Simulation summary

1. tetragonal ordered In₀.₅Al₀.₅P (P4̄m2), Moᵢ defect, under the most favourable growth conditions for the dopant, Δμ_Mo = -0.66 eV relative to the elemental phase: r²SCAN with HSE06 band edges (remark: a lower state may be missing; not checked against measurements) formation energy with Fermi level at valence band top (charge +2) 2.37 eV, formation energy with Fermi level at valence band top (charge +1) 3.03 eV, formation energy with Fermi level at valence band top (charge 0) 4.19 eV, formation energy with Fermi level at valence band top (charge -2) 9.37 eV, formation energy with Fermi level in mid gap 4.17 eV
2. wurtzite GaN (P63mc), Ca on Ga's site, charge 0, spin 1/2, about Cs symmetry, nucleus: N with 4 Ga at 1.93 to 1.96 Å, 2.89 Å from the atom with the most spin, mean of 2 alike: r²SCAN on HSE06 geometries (remark: in a test radical the isotropic part was over 25% off the all-electron value) isotropic ¹⁴N hyperfine coupling a 4.71 MHz, axial ¹⁴N hyperfine coupling b (A∥ = a + 2b) 3.70 MHz
3. tetragonal P42/nmc Hf₀.₇₅Zr₀.₂₅O₂ with Si substituting 3.12% of the cations, zero external stress, random alloy modelled by one Hf₂₃Zr₈SiO₆₄ SQS: r²SCAN+rVV10 (remark: the tetragonal cell is distorted, and is tetragonal only on average) volume per cation site 33.25 Å³
4. orthorhombic silicon carbodiimide nitride (Si₂CN₄) (Aea2), Ba(C) defect: r²SCAN (remark: this charge state isn't settled) distance from the Ba atom to its nearest neighbour, N (charge +4) 2.83 Å, displacement of the Ba atom from the lattice site (charge +4) 2.12 Å, distance from the Ba atom to its nearest neighbour, N (charge +3) 2.75 Å, displacement of the Ba atom from the lattice site (charge +3) 2.17 Å, distance from the Ba atom to its nearest neighbour, N (charge +2) 2.67 Å, displacement of the Ba atom from the lattice site (charge +2) 2.41 Å
5. amorphous In-Ga oxide (In:Ga = 3:1), O atom (bonded to 4 In; 3.88 Å from the defect) at interstitial H (charge -1; as a hydroxyl; nearest metals In at 2.4 Å, Ga at 2.6 Å, In at 2.6 Å, In at 2.7 Å and In at 2.8 Å): r²SCAN (remark: such values missed their lab check; a learned potential made the glass; it may ionize in a larger cell; metals trap two of the electrons, and in HSE06 such forms are almost never as stable as charge +1) quadrupole coupling C_Q of ¹⁷O -2.20 MHz, field-gradient asymmetry η 0.70
6. the gas-phase ligand exchange BBr3 + SiCl4 → BBr2Cl + SiBrCl3: ωB97X-D3(BJ) activation entropy at 298 K and 1 bar (from separated reactants, singlet path) -169.3 J/(mol K), zero-point contribution to the activation enthalpy (from separated reactants, singlet path) 1.3 kJ/mol
7. Si dangling bond with mixed Ge/O/Si backbonding near the interface of a HfO₂/SiO₂ stack on Si₀.₅Ge₀.₅(001) pseudomorphic to Si, 0.7 Å into the Si0.5Ge0.5 from interface 1, the upper (001) face of Si0.5Ge0.5 against SiO2, total charge 0, reaction: Si-H → H in one of that atom's back bonds: r²SCAN (remark: one path at one site in one model; the same calculation in HSE06 missed its lab check) forward barrier 2.11 eV
8. HCOOH* decomposition into HCO* and OH* on the Ir(211) surface carrying 1.6 acac groups per nm², 1.82 nm² cell, acac: acetylacetonate: harmonic transition-state theory on r²SCAN+rVV10//rev-vdW-DF2 (remark: the same calculation in rev-vdW-DF2 missed its lab check on clean surfaces' barriers; the layer rearranges into a lower form than its reference; the layer has a lower arrangement that the search missed; counts from the reactant's rearranged layer; the top may be too high, as its layer is in a higher form than the reactant's; the search may have missed a lower arrangement of the layer) log10 of the forward rate constant in s⁻¹ (200 °C) 5.2, log10 of the forward rate constant in s⁻¹ (300 °C) 6.3, log10 of the forward rate constant in s⁻¹ (400 °C) 7.2
9. HfO₂ layer on the (001) surface of germanium, Ge dangling bond (backed by three Ge) (charge -1; 0.2 Å into the Ge from the interface; nearest its centre are Ge at 0.0 Å, Ge at 2.5 Å and Ge at 2.5 Å) in a stack: PBEsol on HSE06 geometries (remark: atoms' shifts narrowly missed their lab check; one small model of the interface; includes a wider rearrangement of the stack) initial-state Hf 4f binding-energy shift caused by the defect (mean over 2 atoms 3.7 Å from the defect's centre) 0.12 eV, initial-state O 1s binding-energy shift caused by the defect (one atom 3.7 Å from the defect's centre) 0.11 eV, initial-state Ge 2p binding-energy shift caused by the defect (mean over 2 atoms 4.0 Å from the defect's centre, the lower in value of 2 sorts there) -0.23 eV, initial-state Ge 2p binding-energy shift caused by the defect (one atom 4.0 Å from the defect's centre, the higher in value of 2 sorts there) -0.16 eV, initial-state Ge 2p binding-energy shift caused by the defect (one atom 4.1 Å from the defect's centre) -0.14 eV, initial-state Ge 2p binding-energy shift caused by the defect (mean over 2 atoms 4.2 Å from the defect's centre) -0.25 eV
10. O vacancy next to 2 substitutional N on 2 neighboring O sites, near the interface of amorphous Al₂O₃ on amorphous SiO₂, distance from interface 1 into the amorphous Al₂O₃: 0.6 Å: r²SCAN (remark: one site in one model; includes a wider rearrangement of the stack; not checked against measurements) passivation reaction energy (negative if exothermic) exchanging atoms with N2 molecules and O2 molecules (Fermi level at mid-gap of amorphous Al2O3) 6.73 eV
11. 4H-carborundum (P6₃mc), Feᵢ defect, 4H polytype, charge +2, atom: C with 4 Si at 1.92 to 1.95 Å and 1 Fe at 2.18 Å, 2.2 Å from the defect: PBEsol ΔSCF on r²SCAN geometries (remark: such values missed their lab check) core-level C 1s binding-energy shift (relative to the same site in the perfect crystal) 1.42 eV, core-level C 1s binding-energy shift (relative to the mean over C's sites in the perfect crystal) 1.45 eV
12. Pd_4/CH₃–Si(111) (one CH₃ on each top-layer Si atom), lowest-energy structure found, unreacted with the surface: GGA-PBEsol (remark: the same calculation in r2SCAN+rVV10 missed its lab check; an atom lies within the surface; the lowest form lies wholly beneath the top layer; the flat form isn't level) energy per atom relative to the bulk metal 0.23 eV, binding energy per atom against free atoms (positive if bound) 4.22 eV
13. the product complex of the gas-phase protolysis WH(O)F3 + H2 → WH2(O)F2 + HF, singlet: r²SCAN-D4//ωB97X-D3(BJ) (remark: not checked against measurements) enthalpy at 298 K relative to the separated reactants 98.3 kJ/mol
14. (0001)-oriented α-Al₂O₃ with a hydroxylated surface, 15.3 bridge-bonded OH per nm², reaction O-H* + O-SiH2Cl* → (O)2SiH2* + HCl (later ligand exchange; following O-H* + SiH2Cl2 → O-SiH2Cl* + HCl; the grafted Si is bonded to one O of the surface), periodic surface cell, 1.37 nm²: r²SCAN+rVV10 (remark: not checked against measurements) reaction energy (to the separated products, at the best site found) 0.76 eV
15. arsenic-substituted Al₀.₆₇Sc₀.₃₃N in the wurtzite structure at an anion-site concentration of 8.33%, single-domain, fully relaxed Al₃₂Sc₁₆N₄₄As₄ supercell, one special quasi-random structure: r²SCAN+rVV10 clamped-ion piezoelectric constant e33 -0.54 C/m², internal-strain part of the piezoelectric constant e33 2.23 C/m², clamped-ion elastic constant C33 362 GPa
16. hafnon (hafnium(IV) silicate), (Y(Hf) + Hᵢ) complex, charge -1, spin 1/2, about C1 symmetry, nucleus: O with 1 Si at 1.62 Å, 1 Hf at 2.14 Å and 1 Y at 2.25 Å, 1.99 Å from the atom with the most spin: HSE (remark: this charge is never the stable one) net p spin on the atom (in its PAW sphere) 0.057 electrons